Simulation summary

Mo3B2C in Cmmm; DFT (r2SCAN); volume per atom: 10.4 Å³/atom
Y2CoNi9 in Pmma; DFT (r2SCAN); volume per atom: 13.3 Å³/atom